First-principles data

Task: estimate the HSE06 + transition-state theory with a kT/h prefactor result for a near-interface V_O for SiO2 on polar 4H-SiC faces, model 3 (0.6 Å into the amorphous SiO2 from interface 2, the C face, (000-1), of 4H-SiC against SiO2, total charge 0, reaction: Si-C + H2O → Si-OH + H-C) (remark: one path at one site in one model; the bonds that change differ from those named; may include a change elsewhere in the stack; not checked against measurements).
Answer: log10(k_f/s⁻¹) with zero-point energy correction at 125 °C -24.3, log10(k_f/s⁻¹) with zero-point energy correction at 400 °C -8.9, log10(k_rev/s⁻¹) with zero-point energy correction at 125 °C -25.7 and log10(k_rev/s⁻¹) with zero-point energy correction at 400 °C -9.7

Task: estimate the HSE06 + transition-state theory with a kT/h prefactor result for an O vacancy near the (0001)-oriented 4H-SiC/Al2O3 interface (0.8 Å into the amorphous Al2O3 from interface 1, the Si face, (0001), of 4H-SiC against Al2O3, total charge +2, reaction: H in the O vacancy + H on a nearby anion → the vacancy + H2) (remark: one path at one site in one model; not checked against measurements).
Answer: log10(k_f/s⁻¹) with zero-point energy correction at 125 °C 4.3, log10(k_f/s⁻¹) with zero-point energy correction at 400 °C 8.1, log10(k_rev/s⁻¹) with zero-point energy correction at 125 °C 8.6 and log10(k_rev/s⁻¹) with zero-point energy correction at 400 °C 10.6

Q: What does RPBE + transition-state theory with a kT/h prefactor give for a near-interface N-Ga3 dangling bond for Al2SiO5 on GaN(0001) (1.0 Å into the GaN from interface 2, the N face, (000-1), of GaN against Al2SiO5, total charge 0, reaction: N-H + H′2 → N-H′ + HH′) (remark: one path at one site in one model; not checked against measurements)?
A: The log10(k_f/s⁻¹) with zero-point energy correction at 125 °C is -13.0, the log10(k_f/s⁻¹) with zero-point energy correction at 400 °C is -2.2, the log10(k_rev/s⁻¹) with zero-point energy correction at 125 °C is -12.9 and the log10(k_rev/s⁻¹) with zero-point energy correction at 400 °C is -2.1.

Q: What does r²SCAN + transition-state theory with a kT/h prefactor give for a Si₂Ge≡Ge• centre near the SiO2/relaxed Si0.25Ge0.75(001) interface (0.9 Å into the Si0.25Ge0.75 from interface 1, total charge -1, reaction: Ge-H + H in a bond of the channel → bare Ge + H2) (remark: one path at one site in one model; the bonds that change differ from those named; the same calculation in HSE06 missed its lab check)?
A: The log10(k_f/s⁻¹) with zero-point energy correction at 125 °C is 8.6, the log10(k_f/s⁻¹) with zero-point energy correction at 400 °C is 10.6, the log10(k_rev/s⁻¹) with zero-point energy correction at 125 °C is 2.5 and the log10(k_rev/s⁻¹) with zero-point energy correction at 400 °C is 7.0.

Task: estimate the HISS + transition-state theory with a kT/h prefactor result for a near-interface Ga dangling bond with three N back-bonds at SiO2 on both polar faces of GaN (0.7 Å into the GaN from interface 1, the Ga face, (0001), of GaN against SiO2, total charge 0, reaction: Ga• + H2S → Ga-SH + H) (remark: one path at one site in one model; the dangling bond's spin starts on another atom; a route with other bond changes is lower; the released atom ends up bonded, not free; not checked against measurements).
Answer: log10(k_f/s⁻¹) with zero-point energy correction at 125 °C -9.2, log10(k_f/s⁻¹) with zero-point energy correction at 400 °C 0.1, log10(k_rev/s⁻¹) with zero-point energy correction at 125 °C 0.4 and log10(k_rev/s⁻¹) with zero-point energy correction at 400 °C 5.7

Q: What does RPBE + transition-state theory with a kT/h prefactor give for the (Ge)(O)(Si)Si dangling-bond center, with the DB on the central Si, near the SiO2/Si0.5Ge0.5(001) interface (Si0.5Ge0.5 coherently strained to Si) (0.7 Å into the Si0.5Ge0.5 from interface 2, total charge 0, reaction: Si-H → bare Si + H on a nearby anion) (remark: one path at one site in one model; the same calculation in HSE06 missed its lab check)?
A: The log10(k_f/s⁻¹) with zero-point energy correction at 125 °C is -23.7, the log10(k_f/s⁻¹) with zero-point energy correction at 400 °C is -8.5, the log10(k_rev/s⁻¹) with zero-point energy correction at 125 °C is 8.1 and the log10(k_rev/s⁻¹) with zero-point energy correction at 400 °C is 10.3.

Task: estimate the HISS + transition-state theory with a kT/h prefactor result for a Si dangling bond with three Si back-bonds near the SiO2/Si0.75Ge0.25(001) interface, the Si0.75Ge0.25 strained to Si (0.8 Å into the Si0.75Ge0.25 from interface 2, total charge 0, reaction: Si-H + NH3 → Si-NH2 + H2) (remark: one path at one site in one model; not checked against measurements).
Answer: log10(k_f/s⁻¹) with zero-point energy correction at 125 °C 0.4, log10(k_f/s⁻¹) with zero-point energy correction at 400 °C 5.7, log10(k_rev/s⁻¹) with zero-point energy correction at 125 °C 0.0 and log10(k_rev/s⁻¹) with zero-point energy correction at 400 °C 5.5

Task: estimate the HSE06+D3(BJ) + transition-state theory with a kT/h prefactor result for an O dangling bond (backed by one Al) near the interface of amorphous Al2O3 on monolayer MoS2 (0.9 Å into the amorphous Al2O3 from interface 2, total charge 0, reaction: O-H + H′2 → O-H′ + HH′) (remark: one path at one site in one model; not checked against measurements).
Answer: log10(k_f/s⁻¹) with zero-point energy correction at 125 °C -10.2, log10(k_f/s⁻¹) with zero-point energy correction at 400 °C -0.5, log10(k_rev/s⁻¹) with zero-point energy correction at 125 °C -10.1 and log10(k_rev/s⁻¹) with zero-point energy correction at 400 °C -0.5

Q: What does RPBE + transition-state theory with a kT/h prefactor give for a near-interface Si dangling bond backed by three Si, HfO2 on Si(001) (0.6 Å into the Si from interface 1, the upper (001) face of Si against HfO2, total charge 0, reaction: Si-H → bare Si + H on a nearby anion) (remark: one path at one site in one model; the same calculation in HSE06 missed its lab check)?
A: The log10(k_f/s⁻¹) with zero-point energy correction at 125 °C is 3.7 and the log10(k_f/s⁻¹) with zero-point energy correction at 400 °C is 7.7.

Task: estimate the HISS + transition-state theory with a kT/h prefactor result for a near-interfacial N-centered dangling bond in Al2O3-on-Al0.25Ga0.75N(0001) (back-bond atoms: 2 Ga, 1 Al) (1.1 Å into the Al0.25Ga0.75N from interface 2, the N face, (000-1), of Al0.25Ga0.75N against Al2O3, total charge 0, reaction: N-H → bare N + H on a nearby anion) (remark: one path at one site in one model; not checked against measurements).
Answer: log10(k_f/s⁻¹) with zero-point energy correction at 125 °C -14.1 and log10(k_f/s⁻¹) with zero-point energy correction at 400 °C -2.9

Q: What does r²SCAN + transition-state theory with a kT/h prefactor give for an O vacancy near the interface of SiO2 on Ge(001) (0.5 Å into the amorphous SiO2 from interface 1, total charge 0, reaction: Si-Ge + H2O → Si-OH + H-Ge) (remark: one path at one site in one model; may include a change elsewhere in the stack; more than one step, with one saddle converged; not checked against measurements)?
A: The log10(k_f/s⁻¹) with zero-point energy correction at 125 °C is 0.7, the log10(k_f/s⁻¹) with zero-point energy correction at 400 °C is 5.9, the log10(k_rev/s⁻¹) with zero-point energy correction at 125 °C is -4.4 and the log10(k_rev/s⁻¹) with zero-point energy correction at 400 °C is 2.9.

Q: What does HSE06 + transition-state theory with a kT/h prefactor give for an N dangling bond (backed by two Si and one Ga) near the interface of Si3N4 on the polar faces of Al0.25Ga0.75N (1.5 Å into the amorphous Si3N4 from interface 1, the metal face, (0001), of Al0.25Ga0.75N against Si3N4, total charge 0, reaction: N-H → bare N + H on a nearby anion) (remark: one path at one site in one model; not checked against measurements)?
A: The log10(k_f/s⁻¹) with zero-point energy correction at 125 °C is 9.8 and the log10(k_f/s⁻¹) with zero-point energy correction at 400 °C is 11.3.

Task: estimate the RPBE + transition-state theory with a kT/h prefactor result for an N dangling bond (backed by two Al and one Ga) near the interface of SiO2 on the polar faces of Al0.25Ga0.75N (0.8 Å into the Al0.25Ga0.75N from interface 2, the N face, (000-1), of Al0.25Ga0.75N against SiO2, total charge 0, reaction: N-H + H′2 → N-H′ + HH′) (remark: one path at one site in one model; not checked against measurements).
Answer: log10(k_f/s⁻¹) with zero-point energy correction at 125 °C -3.9, log10(k_f/s⁻¹) with zero-point energy correction at 400 °C 3.2, log10(k_rev/s⁻¹) with zero-point energy correction at 125 °C -3.9 and log10(k_rev/s⁻¹) with zero-point energy correction at 400 °C 3.2

Q: What does r²SCAN + transition-state theory with a kT/h prefactor give for a Si•(O₂Si) dangling bond near the Si(001)/SiO2 boundary in interface model 2 (0.9 Å into the amorphous SiO2 from interface 1, total charge 0, reaction: Si-H + NH3 → Si-NH2 + H2) (remark: one path at one site in one model; not checked against measurements)?
A: The log10(k_f/s⁻¹) with zero-point energy correction at 125 °C is -0.3, the log10(k_f/s⁻¹) with zero-point energy correction at 400 °C is 5.3, the log10(k_rev/s⁻¹) with zero-point energy correction at 125 °C is 3.8 and the log10(k_rev/s⁻¹) with zero-point energy correction at 400 °C is 7.7.

Task: estimate the HISS + transition-state theory with a kT/h prefactor result for V_N defect in the interface region of a-Al2O3 on a-Si3N4 (0.3 Å into the amorphous Si3N4 from interface 1, total charge +1, reaction: among the atoms of the N vacancy + H2, a step that breaks Si-Si, Al-O, Al-O and H-H and forms Si-H, Si-H, Al-O and Al-H) (remark: one path at one site in one model; a more direct path may be much lower; not checked against measurements).
Answer: log10(k_f/s⁻¹) with zero-point energy correction at 125 °C 4.0, log10(k_f/s⁻¹) with zero-point energy correction at 400 °C 7.9, log10(k_rev/s⁻¹) with zero-point energy correction at 125 °C -4.0 and log10(k_rev/s⁻¹) with zero-point energy correction at 400 °C 3.2

Task: estimate the r²SCAN + transition-state theory with a kT/h prefactor result for an N-vacancy defect near the interface of pseudomorphically strained Al0.25Ga0.75N on GaN(0001) (4.2 Å into the GaN from interface 1, the Ga face, (0001), of GaN against Al0.25Ga0.75N, total charge +2, reaction: H in the N vacancy → the vacancy + H on a nearby anion) (remark: one path at one site in one model; not checked against measurements).
Answer: log10(k_f/s⁻¹) with zero-point energy correction at 125 °C -16.4 and log10(k_f/s⁻¹) with zero-point energy correction at 400 °C -4.2

Task: estimate the r²SCAN + transition-state theory with a kT/h prefactor result for an O vacancy near the interface of Al2O3 on As-terminated In0.5Ga0.5As(001) (5.2 Å into the amorphous Al2O3 from interface 1, the upper As-terminated (001) face of In0.5Ga0.5As against Al2O3, total charge 0, reaction: the O vacancy + H2 → 2 H on its cations) (remark: one path at one site in one model; not checked against measurements).
Answer: log10(k_f/s⁻¹) with zero-point energy correction at 125 °C 7.8, log10(k_f/s⁻¹) with zero-point energy correction at 400 °C 10.1, log10(k_rev/s⁻¹) with zero-point energy correction at 125 °C -10.3 and log10(k_rev/s⁻¹) with zero-point energy correction at 400 °C -0.6

Q: What does r²SCAN+rVV10 + transition-state theory with a kT/h prefactor give for a dangling bond on an In atom bonded to two P and one O, close to the interface of In-terminated InP(001) with Al2O3 (0.4 Å into the InP from interface 2, the lower cation-terminated (001) face of InP against Al2O3, total charge 0, reaction: In-H + H2O → In-OH + H2) (remark: one path at one site in one model; an end point may not be fully relaxed; the path dips below its start; not checked against measurements)?
A: The log10(k_f/s⁻¹) with zero-point energy correction at 125 °C is 4.0 and the log10(k_f/s⁻¹) with zero-point energy correction at 400 °C is 7.9.

Task: estimate the HISS + transition-state theory with a kT/h prefactor result for a Ge dangling bond (backed by two Ge and one O) near the interface of Al2O3 on Ge(001) (0.9 Å into the Ge from interface 1, the upper (001) face of Ge against Al2O3, total charge -1, reaction: Ge-H + H in a bond of the channel → bare Ge + H2) (remark: one path at one site in one model; the reactants have a lower arrangement; not checked against measurements).
Answer: log10(k_f/s⁻¹) with zero-point energy correction at 125 °C 4.9 and log10(k_f/s⁻¹) with zero-point energy correction at 400 °C 8.4

Task: estimate the HISS + transition-state theory with a kT/h prefactor result for a near-interface Si dangling bond backed by three Si, HfSiO4 on Si(001) (0.6 Å into the Si from interface 1, the upper (001) face of Si against HfSiO4, total charge 0, reaction: Si-H + H′2 → Si-H′ + HH′) (remark: one path at one site in one model; the same calculation in HSE06 missed its lab check).
Answer: log10(k_f/s⁻¹) with zero-point energy correction at 125 °C -10.2, log10(k_f/s⁻¹) with zero-point energy correction at 400 °C -0.5, log10(k_rev/s⁻¹) with zero-point energy correction at 125 °C -10.1 and log10(k_rev/s⁻¹) with zero-point energy correction at 400 °C -0.5

Task: estimate the r²SCAN + transition-state theory with a kT/h prefactor result for a regular O atom near the interface of amorphous SiO2 on amorphous InGaZnO4 (model 2) (2.9 Å into the amorphous SiO2 from interface 1, total charge +1, reaction: O-H → H on another O, sought towards the channel's middle) (remark: one path at one site in one model; only one step of a longer route, starting from an intermediate; not checked against measurements).
Answer: log10(k_f/s⁻¹) with zero-point energy correction at 125 °C 4.7, log10(k_f/s⁻¹) with zero-point energy correction at 400 °C 8.3, log10(k_rev/s⁻¹) with zero-point energy correction at 125 °C -10.4 and log10(k_rev/s⁻¹) with zero-point energy correction at 400 °C -0.6

Task: estimate the HISS + transition-state theory with a kT/h prefactor result for a vacant O site near the interface of orthorhombic-phase Hf0.5Zr0.5O2(100) on amorphous SiO2 (5.0 Å into the amorphous SiO2 from interface 1, total charge 0, reaction: Si-Si + HF → Si-F + H-Si) (remark: one path at one site in one model; may include a change elsewhere in the stack; not checked against measurements).
Answer: log10(k_f/s⁻¹) with zero-point energy correction at 125 °C -4.6, log10(k_f/s⁻¹) with zero-point energy correction at 400 °C 2.8, log10(k_rev/s⁻¹) with zero-point energy correction at 125 °C -26.4 and log10(k_rev/s⁻¹) with zero-point energy correction at 400 °C -10.1

Task: estimate the HSE06 + transition-state theory with a kT/h prefactor result for a Si dangling bond (backed by three N) near the interface of SiO2 on Si3N4 (6.8 Å into the amorphous Si3N4 from interface 1, total charge 0, reaction: Si-H → bare Si + H on a nearby anion) (remark: one path at one site in one model; not checked against measurements).
Answer: log10(k_f/s⁻¹) with zero-point energy correction at 125 °C -19.8, log10(k_f/s⁻¹) with zero-point energy correction at 400 °C -6.2, log10(k_rev/s⁻¹) with zero-point energy correction at 125 °C 5.0 and log10(k_rev/s⁻¹) with zero-point energy correction at 400 °C 8.5

Q: What does r²SCAN+rVV10 + transition-state theory with a kT/h prefactor give for an O vacancy near the a-Al2O3/SnO(001) interface (6.0 Å into the amorphous Al2O3 from interface 1, total charge 0, reaction: the O vacancy + H2 → 2 H on its cations) (remark: one path at one site in one model; not checked against measurements)?
A: The log10(k_f/s⁻¹) with zero-point energy correction at 125 °C is 6.2, the log10(k_f/s⁻¹) with zero-point energy correction at 400 °C is 9.2, the log10(k_rev/s⁻¹) with zero-point energy correction at 125 °C is -12.2 and the log10(k_rev/s⁻¹) with zero-point energy correction at 400 °C is -1.7.